Computed values

- La₃Ru₂N₆ (space group I4/mmm): r²SCAN bulk modulus 193 GPa
- KBi₂O₃I (space group P6mm): r²SCAN+rVV10 magnetic moment 0.00 μB/atom
- rutile VO2 (space group P42/mnm): r²SCAN largest atomic moment 0.89 μB, magnetisation 0.40 T, size of the spin polarisation at Fermi level 100 %, lead of parallel spins over the best other order 43 meV per magnetic atom
- Ba₂NiUO₆ (space group Fm3̄m): r²SCAN+U bulk modulus 125 GPa